Calculated properties

With r2SCAN+rVV10, we obtain for the band of the bend of OH bonded to Si (mixed with the Si-O stretch of OH bonded to Si; motion of the slab's own bonds; the higher in wavenumber of 2 such; 2 modes per cell) at the reacting site before the step O-SiMe3* + SiCl4 → O-SiCl3* + SiMe3Cl (earlier: SiMe3(NMe2) binds at O-H and loses NMe2 as HNMe2) on alpha-cristobalite SiO2 (101) surface carrying 4.9 × 10¹⁴ single silanols/cm² (simulation cell of 1.6 nm²) (remark: not checked against measurements) an IR band intensity per simulation cell (electric field along the surface normal) of 0.5 km/mol.